First-principles data

gaseous NiCl2(AsH3), name: (arsine)dichloronickel by G0W0@ωB97X-D3(BJ)//ωB97X-D3(BJ) (remark: not checked against measurements) → binding energy of occupied level 25 (counted from the highest, with levels of like energy grouped) 22.4 eV, binding energy of occupied level 26 (counted from the highest, with levels of like energy grouped) 24.0 eV